Simulation summary

- rhombohedral Ga2MgPd4Y (space group R-3m, no. 166): DFT (r2SCAN) Mg–Pd nearest-neighbor distance 2.53 Å, Pd–Ga nearest-neighbor distance 2.62 Å, Y–Pd nearest-neighbor distance 2.94 Å
- triclinic H2I3O9Rb (space group P1, no. 1): DFT (r2SCAN) H–O nearest-neighbor distance 1.00 Å, I–O nearest-neighbor distance 1.79 Å, Rb–O nearest-neighbor distance 2.88 Å